Simulation summary

Formula, Functional, Remark, Segregation energy from the same defect in bulk CoSi2 (negative if bound) [eV]
diffusion of the pair of substitutional S and a vacancy on Co sites along the Σ11 (113)[1-10] symmetric tilt grain boundary in fluorite CoSi2, GGA-PBEsol, not checked against measurements; not relaxed in its magnetic state, -2.12